We ran r2SCAN on ZnPdBaGe2 (space group I-4m2, tetragonal) and found that its (ρλ)_max (worst transport axis) is 16.2 ×10⁻¹⁶ Ω m². We ran r2SCAN on Ir12Hf3Sc (space group P4/mmm, tetragonal) and found that its (ρλ)_max (worst transport axis) is 9.85 ×10⁻¹⁶ Ω m². When WTi3 (space group P21/m, monoclinic) is calculated with r2SCAN, the (ρλ)_max (worst transport axis) is 15.5 ×10⁻¹⁶ Ω m². When Pd2Pt3Zn (space group Fddd) is calculated with r2SCAN, the (ρλ)_max (worst transport axis) is 12.7 ×10⁻¹⁶ Ω m². When Ga3In4AuBa2 (space group P-4m2, tetragonal) is calculated with r2SCAN, the (ρλ)_max (worst transport axis) is 41.5 ×10⁻¹⁶ Ω m². When La7Li8Ge10 (space group Cmmm, orthorhombic) is calculated with r2SCAN, the (ρλ)_max (worst transport axis) is 173 ×10⁻¹⁶ Ω m². We ran r2SCAN on Y2AuZn (space group P4/mmm) and found that its (ρλ)_max (worst transport axis) is 30.1 ×10⁻¹⁶ Ω m². When ordered Hf0.5Zr0.5Si (space group P21/m, monoclinic) is calculated with r2SCAN, the (ρλ)_max (worst transport axis) is 34.9 ×10⁻¹⁶ Ω m². When SnZrPd2 (space group P63/mmc, hexagonal) is calculated with r2SCAN, the (ρλ)_max (worst transport axis) is 21.5 ×10⁻¹⁶ Ω m². When BiZnF6 (space group R-3) is calculated with r2SCAN, the (ρλ)_max (worst transport axis) is 39.6 ×10⁻¹⁶ Ω m². When Ga5In2 (space group C2/m, monoclinic) is calculated with r2SCAN, the (ρλ)_max (worst transport axis) is 13.6 ×10⁻¹⁶ Ω m². When Al2Au3Pd (space group C2/m, monoclinic) is calculated with r2SCAN, the (ρλ)_max (worst transport axis) is 16.6 ×10⁻¹⁶ Ω m². We ran r2SCAN on AgPd5Sc6 (space group Immm, orthorhombic) and found that its (ρλ)_max (worst transport axis) is 10.3 ×10⁻¹⁶ Ω m². When Zn2MgSr2 (space group C2/c, monoclinic) is calculated with r2SCAN, the (ρλ)_max (worst transport axis) is 25.7 ×10⁻¹⁶ Ω m². When EuPdI4O12 (space group P1, triclinic) is calculated with r2SCAN, the (ρλ)_max (worst transport axis) is 648 ×10⁻¹⁶ Ω m² and the spin polarization P of the electric current is 100 %. We ran r2SCAN on AlCaSi (space group I41md, tetragonal) and found that its (ρλ)_max (worst transport axis) is 22.8 ×10⁻¹⁶ Ω m².